Calculated properties

Bi4ThY3 (#65) / r²SCAN+rVV10 / elongation of the Wulff shape 1.04 / particle flatness (Wulff model) 1.003 / area-averaged γ of the equilibrium crystal shape (ECS) 0.69 J/m2 / formation energy at a particle size of 5 nm -0.847 eV atom⁻¹ / equilibrium crystal shape (ECS) sphericity Ψ 0.81
Hf2Ag (I4/mmm) / DFT (r2SCAN) / calculated energy band gap 0.00 eV
In2Fe5Si (#139) / DFT (r2SCAN) / net magnetic moment μ 0.00 μB/atom
Na2Sr6Ni (Fm-3m) / r²SCAN+rVV10 / K0 13 GPa
VHf7O16 (#225) / DFT (r2SCAN) / calculated energy band gap 0.47 eV
fresnoite (TiBa2Si2O8) / DFT (r2SCAN) / self-trapping energy for holes 0.80 eV / hole polaron level above the VBM 2.08 eV
Zn5Te4Se (#156) / hybrid DFT (HSE06) / calculated energy band gap 1.50 eV
Pd8Ca3Na (#160) / DFT (r2SCAN) / average volume per atom 18.5 Å³ per atom
AlHg2AgSe4 (#121) / DFT (r2SCAN) / average volume per atom 27.0 Å³ per atom
SnTlS3 (#2) / DFT (r2SCAN) / formation energy -0.43 eV atom⁻¹
Al8SbAs7 (F-43m), Mg on Al's site / the study of a defect (r²SCAN, against HSE06's band edges, with one trapped carrier's self-interaction removed) / defect formation energy E_f (EF at midgap, most favorable chemical potentials) 0.82 eV / ΔHf of the defect at EF = E_VBM + Eg/2 on its energetically preferred site, in its most favorable growth limit 0.46 eV
P4O9 (tetraphosphorus nonaoxide) (#167), (10-11) surface / r²SCAN+rVV10 / γ_surf 0.26 J/m2
US2O9 (#2) / r²SCAN+rVV10 / shear modulus 18 GPa / Young's modulus E 45 GPa
Cd9Hg2Sr (#141) / DFT (r2SCAN) / net magnetic moment μ 0.00 μB/atom
AuMo6Se8 (R-3) / DFT (r2SCAN) / calculated energy band gap 0.00 eV
PbF2 (lead fluoride) (#225), interstitial hydrogen (H_i) / the study of a defect (r²SCAN+rVV10, against HSE06's band edges) / defect formation energy E_f (EF at midgap, most favorable chemical potentials) 1.31 eV